Calculated properties

| formula | system | theory | remark | result |
|---|---|---|---|---|
| amorphous SiO2 with 4.1 OH/nm² | reaction O-H* + Ru(EtCp)2 → O-Ru(EtCp)* + EtCpH (Ru(EtCp)2 = bis(ethylcyclopentadienyl)ruthenium) at a full inhibitor layer of butyl(dimethylamino)dimethylsilane (bound by SiMe2(nBu)(NMe2) + H* → SiC6H15* + C2H7N; 2.1 per nm²), less one molecule per cell,, cell footprint 1.45 nm², gas pressure set to 10 Pa | transition-state theory on optB88-vdW//r2SCAN+rVV10 | not checked against measurements; an unconfirmed saddle; one patch of a glass that a learned potential made; the slab has a lower form; with estimated vibrations | Arrhenius activation energy Ea with the adsorbed state as initial state, T = 250 °C 1.87 eV; log10 of the first-order rate constant for reaction of the adsorbed species, in s⁻¹, at 250 °C -6.1; common logarithm of the rate coefficient for the reverse process (per second) at 250 °C 8.2; log10 γ (γ = reaction probability per collision) at 250 °C -17.1 |
| a-Si3N4 surface bearing 4.3 NH2 groups and 4.3 NH groups per nm² | reaction N-H* + IiPr → N* and (IiPr·H)* (IiPr = 1,3-diisopropylimidazol-2-ylidene), cell footprint 2.33 nm², gas pressure set to 10 Pa | transition-state theory on ωB97M-V//r2SCAN+rVV10 | r2SCAN+rVV10 missed its lab check on sticking probabilities; its edge-sharing tetrahedra may be unusually reactive; one patch of a glass that a learned potential made; the slab has a lower form | Arrhenius activation energy Ea with the adsorbed state as initial state, T = 250 °C 0.51 eV; log10 of the first-order rate constant for reaction of the adsorbed species, in s⁻¹, at 250 °C 7.4; common logarithm of the rate coefficient for the reverse process (per second) at 250 °C 11.3; base-10 logarithm of the per-site forward rate in s⁻¹ at 250 °C, assuming no reverse reaction 3.9 |
| bare W(110) surface | reaction Ru(EtCp)2 → C14H17Ru* + H* (by C-H scission; Ru(EtCp)2 = bis(ethylcyclopentadienyl)ruthenium) at a full inhibitor layer of acetic acid (bound by AcOH → C2H3O2* + ½ H2; 7.4 per nm²), cell footprint 1.48 nm², gas pressure set to 10 Pa | transition-state theory on optB88-vdW//r2SCAN+rVV10 | not checked against measurements; from a constrained structure, not a true saddle; the inhibitors move aside, over an unknown barrier; with estimated vibrations | Arrhenius activation energy Ea with the adsorbed state as initial state, T = 250 °C 3.54 eV; log10 of the first-order rate constant for reaction of the adsorbed species, in s⁻¹, at 250 °C -21.5; log10 γ (γ = reaction probability per collision) at 250 °C -33.7 |
| bare Ru(0001) | reaction Ru(EtCp)(NC4H4) → C11H12NRu* + H* (by C-H scission; Ru(EtCp)(NC4H4) = (ethylcyclopentadienyl)(pyrrolyl)ruthenium), 1.01 nm² cell, gas at 10 Pa | transition-state theory on r2SCAN+rVV10 | this method missed its lab check on sticking probabilities; crowded by its periodic images; the adsorbed molecule has a nearly broken bond; with estimated vibrations | Arrhenius activation energy Ea with the adsorbed state as initial state, T = 250 °C 0.77 eV; log₁₀ of the Arrhenius prefactor for the surface reaction starting from the adsorbed state, in s⁻¹, at 250 °C 13.3; log10 of the first-order rate constant for reaction of the adsorbed species, in s⁻¹, at 250 °C 5.9 |